ScInN2 (space group R3m); PET-MAD-S 1.6+D3(BJ) (machine-learned potential) (remark: without LO-TO splitting); highest-frequency Γ mode without LO–TO splitting 584 1/cm
Hf4CoAl (space group I422); DFT-HSE06 (remark: without LO-TO splitting); highest-frequency Γ mode without LO–TO splitting 342 1/cm
RbBrF2 (space group R-3m); HISS (remark: without LO-TO splitting); highest-frequency Γ mode without LO–TO splitting 494 1/cm
ZrAuCd2 (space group P4/mmm), on the lattice of ZrAuIn2; DFT-PBEsol (remark: without LO-TO splitting); highest-frequency Γ mode without LO–TO splitting 190 1/cm
PbSe2 (space group I4/mcm); DFT (LDA) (remark: without LO-TO splitting); highest-frequency Γ mode without LO–TO splitting 259 1/cm
Ag2Pb2Se3 (space group C2/m); PET-OMat-S (machine-learned potential) (remark: without LO-TO splitting); highest-frequency Γ mode without LO–TO splitting 156 1/cm
AlBP2 (space group R3m), -1% uniaxial strain along [0001]; DFT-PBEsol (remark: without LO-TO splitting); highest-frequency Γ mode without LO–TO splitting 718 1/cm
MoSi2-type Zr2Pd (space group I4/mmm); PET-MAD-S 1.6 (machine-learned potential) (remark: without LO-TO splitting); highest-frequency Γ mode without LO–TO splitting 209 1/cm
TiOs2Pb (space group Fm-3m); DFT-HSE06 (remark: without LO-TO splitting); highest-frequency Γ mode without LO–TO splitting 213 1/cm
Ta4SnC2As (space group P-6m2); MACE-MPA-0 (machine-learned potential) (remark: without LO-TO splitting); highest-frequency Γ mode without LO–TO splitting 525 1/cm
CsInCdBr6 (space group P312); DFT-PBEsol (remark: without LO-TO splitting); highest-frequency Γ mode without LO–TO splitting 186 1/cm
MgTiRhAl (space group F-43m); DFT (LDA) (remark: without LO-TO splitting); highest-frequency Γ mode without LO–TO splitting 371 1/cm
Cd3BiBr2Cl (space group Pm); DFT-PBEsol (remark: without LO-TO splitting); highest-frequency Γ mode without LO–TO splitting 238 1/cm
BaSeI (space group Immm), on the lattice of BaTeI; DFT-PBEsol (remark: without LO-TO splitting); highest-frequency Γ mode without LO–TO splitting 280 1/cm
Ba2LuPO6 (space group Fm-3m), +1.6% biaxial strain in the (001) plane, other dimensions held; DFT-HSE06 (remark: without LO-TO splitting); highest-frequency Γ mode without LO–TO splitting 748 1/cm
ScCoFeGe2 (space group I-4m2), -1.5% biaxial strain in the (001) plane; DFT (LDA) (remark: without LO-TO splitting); highest-frequency Γ mode without LO–TO splitting 359 1/cm